First-principles data

formula, case, theory, remark, stockholder (Hirshfeld) charge on Mn [e], cyclopentadienyl Hirshfeld charge q(Cp) [e], charge on the carbonyl ligand from Hirshfeld population analysis [e], Hirshfeld partial charge on PF₃ [e], Mn Hirshfeld spin population, total Hirshfeld spin population of the C5H5 fragment
gaseous MnCp(CO)(PF3), name: carbonyl(cyclopentadienyl)(trifluorophosphine)manganese, ωB97X-D3(BJ), a ground state's spin is unsure, 0.01, 0.01, -0.02, 0.00, 1.83, 0.05